Simulation summary

A neutral In-on-Ga antisite in a sheet of InGaSe2 (32-atom cell, from the pure elements) was studied in DFT (PBE), where its defect formation enthalpy ΔHf equals 0.13 eV. Within DFT (PBEsol), a neutral Al vacancy (site 2 of 7) in Al7As4Sb3 in R3m (42-atom cell, chemical potentials of the pure elements) is found to have a defect formation enthalpy ΔHf of 2.05 eV. Within MACE-MPA-0+D3(BJ) (machine-learned potential), a neutral Al vacancy (site 4 of 4) in Ga2Al4PAs5 in Cm (36-atom cell, chemical potentials of the pure elements) is found to have a defect formation enthalpy ΔHf of 3.58 eV. A neutral Te vacancy (next to 1 Cd, 2 Mg and 1 Zn) in Mg2CdZnTe4 in Cm (32-atom cell, chemical potentials of the pure elements) was studied in DFT (PBE), where its defect formation enthalpy ΔHf equals 2.87 eV. Within r2SCAN+rVV10, a neutral Sb-on-Se antisite (6-fold site) in rhombohedral Sb2Se3 (35-atom host supercell, Se-rich regime) (remark: doubtful: it includes the strain energy of another functional's geometry) is found to have a defect formation enthalpy ΔHf of 2.04 eV. Within RPBE, a neutral Sb-on-Se antisite (next to 3 Sb) in a sheet of BiSbSe3 (in-plane strain εxx = εyy = +1.5%, 35 atoms per cell, elemental reference states) (remark: doubtful: it includes the strain energy of another functional's geometry) is found to have a defect formation enthalpy ΔHf of 1.23 eV. A neutral Cd vacancy in CdSnF6 in R-3 (32-atom cell, chemical potentials of the pure elements) was studied in SevenNet-0 (machine-learned potential), where its defect formation enthalpy ΔHf equals 8.12 eV. Within SevenNet-l3i5 (machine-learned potential), a neutral O interstitial in diamond cubic Si in Fd-3m (54-atom cell, from the pure elements) is found to have a defect formation enthalpy ΔHf of -1.84 eV. Neutral interstitial N in ordered CoGe0.25Si0.75 in R3 (32-atom cell, chemical potentials of the pure elements) was studied in DFT (PBEsol) (remark: doubtful), where its defect formation enthalpy ΔHf equals 2.57 eV. Within DFT (r2SCAN), a neutral Co vacancy (site 2 of 2) in TaMoCo6 in P-6m2 (24-atom cell, chemical potentials of the pure elements) is found to have a defect formation enthalpy ΔHf of 1.88 eV. Within DFT (r2SCAN), a neutral vanadium-on-Mo antisite in VMoN2 in P63/mmc (32-atom cell, chemical potentials of the pure elements) (remark: doubtful: it includes the strain energy of another functional's geometry) is found to have a defect formation enthalpy ΔHf of -1.25 eV. The neutral O self-interstitial in β-Y2Si2O7 in C2/m (33-atom cell, chemical potentials of the pure elements) was studied in DFT (PBE), where its defect formation enthalpy ΔHf equals 1.53 eV. Within DFT (LDA), a neutral Mg vacancy in ordered Mg0.5Zn0.5O in Pmn21 (32-atom cell, chemical potentials of the pure elements) (remark: doubtful: it includes the strain energy of another functional's geometry) is found to have a defect formation enthalpy ΔHf of 8.76 eV. Neutral interstitial O in MnP-type PtSi (32-atom host supercell, Pt-rich regime) was studied in optB88-vdW (remark: doubtful: it includes the strain energy of another functional's geometry), where its defect formation enthalpy ΔHf equals -0.16 eV. The neutral Cl self-interstitial in beta-MgCl2 in P-3m1 (in-plane strain: +1% biaxial, plane: (0001), cell size: 72 atoms, μ_Mg at the Mg-rich limit) was studied in rVV10, where its defect formation enthalpy ΔHf equals 5.49 eV. Within PBE+D3(BJ), a neutral Sb vacancy in tetradymite-type Sb2SeTe2 (35-atom cell, chemical potentials of the pure elements) is found to have a defect formation enthalpy ΔHf of 1.91 eV. Within PBE+D3(BJ), a neutral Sn-on-S antisite (site 1 of 2) in SnPtS2Se2 in P3m1 (24-atom cell, chemical potentials of the pure elements) is found to have a defect formation enthalpy ΔHf of 1.68 eV. A neutral Ge-on-Si antisite (site 1 of 3) in ordered Ge0.625Si0.375 in P3m1 (32-atom host supercell, Ge-rich regime) was studied in DFT (r2SCAN) (remark: doubtful: it includes the strain energy of another functional's geometry), where its defect formation enthalpy ΔHf equals 0.03 eV. The neutral C self-interstitial in α-Ta2C (in-plane strain: -1.5% biaxial, plane: (0001), cell size: 27 atoms, μ_C at the C-rich limit) was studied in PET-OMAD-S (machine-learned potential), where its defect formation enthalpy ΔHf equals -0.51 eV. Within revPBE, a neutral Al vacancy (site 2 of 4) in ordered In0.2Al0.8Sb in Cm (30-atom cell, chemical potentials of the pure elements) (remark: doubtful: it includes the strain energy of another functional's geometry) is found to have a defect formation enthalpy ΔHf of 2.44 eV. Neutral interstitial O in body-centered cubic Rb (32-atom cell, chemical potentials of the pure elements) was studied in MACE-MPA-0 (machine-learned potential), where its defect formation enthalpy ΔHf equals -3.05 eV. A neutral P-on-Al antisite (next to 1 As and 3 P) in In2Al2PAs3 in R3m (32-atom cell, chemical potentials of the pure elements) was studied in PET-OMat-S (machine-learned potential), where its defect formation enthalpy ΔHf equals 2.41 eV. Within optB88-vdW, a neutral Y-on-In antisite in Y3InP4 in Pm-3m (32-atom cell, chemical potentials of the pure elements) (remark: doubtful: it includes the strain energy of another functional's geometry) is found to have a defect formation enthalpy ΔHf of -3.75 eV. A neutral Ge vacancy in PbSiGe2 in P-4m2 (32-atom cell, from the pure elements) was studied in PET-MAD-S 1.6 (machine-learned potential), where its defect formation enthalpy ΔHf equals 1.25 eV.